Simulation summary

BaSrTe2 in R-3m by r2SCAN -> ε_s 11.0
ZnBa2Te2F2 in P-4m2 by r2SCAN -> ε_s 12.1
Ba4Si2SeS7 in P1 by PBEsol -> ε_s 14.2
Zn4CdS3Se2 in R3m by PBEsol (remark: doubtful) -> ε_s 10.0
LiInSn2O6 in R3 by r2SCAN -> ε_s 12.6
lithium silver tantalum oxide LiAgTa2O6 in R3 by PBEsol -> ε_s 60.1
magnesium metaphosphate in P-31m by PBEsol -> ε_s 9.2
potassium lanthanum indium bromide KLaIn2Br6 in R3, at the lattice parameters of KYIn2Br6 by r2SCAN -> ε_s 11.8
RbCuCl2 in C2/m by r2SCAN -> ε_s 3.2
HgZn3S4 in Cm by PBEsol (remark: doubtful) -> ε_s 10.8
TiCs2I2Br4 in I4/mmm by r2SCAN -> ε_s 7.8
lithium lanthanum yttrium telluride Li2LaYTe4 in P2/m by PBEsol (remark: doubtful) -> ε_s 20.7